First-principles data

Formula	Symmetry	Functional	Bulk modulus [GPa]
CoFe₂Se₄	No. 8	DFT (r2SCAN)	66
Zr2Mo4Ga3C3	C2/c	DFT (r2SCAN)	181
C₂LiO₂	No. 12	DFT (r2SCAN)	44
AuCaGaY	No. 99	DFT (r2SCAN)	60
AgPt2S3	P-3m1	DFT (r2SCAN)	70
Mo₅TaV₄	No. 123	DFT (r2SCAN)	237
La3Cu4Ge4	Immm	DFT (r2SCAN)	91
P₃S₂Sc₆Te	No. 12	DFT (r2SCAN)	93
CaMgAg6	Pmm2	DFT (r2SCAN)	70
Ba₂Cu₂Eu₃Mn₂O₁₂	No. 139	r²SCAN+U	137
O₇Pt₂Sr₂	No. 227	DFT (r2SCAN)	157
CaZn	No. 62	DFT (r2SCAN)	34
Co3Si	Fm-3m	DFT (r2SCAN)	226
Al₂₀Cr₂La	No. 227	DFT (r2SCAN)	90
hexacelsian (barium aluminum silicate)	No. 147	DFT (r2SCAN)	89
Se₃Y	No. 5	r²SCAN+rVV10	35
chlorobenzoic acid (C₇H₅O₂Cl)	No. 4	r²SCAN+rVV10	14
lanthanum chromium borate (LaCr₃(BO₃)₄)	No. 155	r²SCAN+U	185
Mg₂PRh₃	No. 166	DFT (r2SCAN)	164
HoInZn	No. 194	DFT (r2SCAN)	73
Co₃ErGa₂	No. 191	DFT (r2SCAN)	137
Ag₂Ca₅Ge	No. 140	DFT (r2SCAN)	36
Mn₃Pd₁₂Sb	No. 123	DFT (r2SCAN)	163
C₁₂H₂₀N₂O₆	No. 2	r²SCAN+rVV10	16